First-principles data

DFT (r2SCAN) run on wolframite TaInO4, neutral point defect Cu_{i}, 24-atom simulation cell, with respect to the elemental phases finished: ΔE_f = 4.27 eV
PET-OMAD-S (machine-learned potential) run on cubic Pd7Li [Fm-3m], neutral point defect V_{Pd} (next to 2 Li and 10 Pd), supercell size: 32 atoms, chemical potential limit: Pd-rich finished: ΔE_f = 1.47 eV
hybrid DFT (HSE06) run on Cs2TiCl6 [Fm-3m], (111) surface, 17.6 Å film finished: EA = 3.85 eV
LAK run on SiAl2 [I4/mmm], Zn substituting for Al, 1 in 18 finished: D(E) averaged from about 0.4 eV below to about 0.4 eV above E_F = 0.376 states/eV per atom
vdW-DF run on orthorhombic Zr4HfN5 (010) surface [Immm], slab thickness = 4.5 Å finished: theoretical VBM–CBM gap = 0.00 eV
PET-OMat-S (machine-learned potential) run on tetragonal Bi2YLaSe4 [P4/mmm] finished: max. Γ phonon freq. (computed cell) = 160.4 cm⁻¹
DFT (PBEsol) run on orthorhombic Zr3CN2 (001) surface [Immm], slab thickness = 14.6 Å finished: ⟨d_NN⟩ = 2.239 Å, film thickness measured between the outermost atomic centers = 12.76 Å, shortest interatomic distance = 2.166 Å
DFT (PBE) run on Sr2MgReO6 [Fm-3m], neutral Mg vacancy, 40-atom cell (remark: doubtful) finished: D(E) averaged from about 0.4 eV below to about 0.4 eV above E_F = 0.215 states/eV per atom, spin polarization around the Fermi energy = 34.22 %, total magnetization of the cell = 1.539 μB, maximum local spin moment = 0.184 μB